Calculated properties

amorphous SiO2 surface bearing 4.1 OH groups per nm², MoCl5 adsorbed on a full inhibitor layer of dichlorodimethylsilane (bound by SiMe2Cl2 + H* → SiC2H6Cl* + HCl; 2.8 per nm²), 1.45 nm² periodic slab model
functional: HSE06-D3(BJ)//r²SCAN+rVV10
remark: not checked against measurements; one patch of a glass that a learned potential made; the slab has a lower form
energy change on adsorption of the intact molecule (negative if bound): -0.65 eV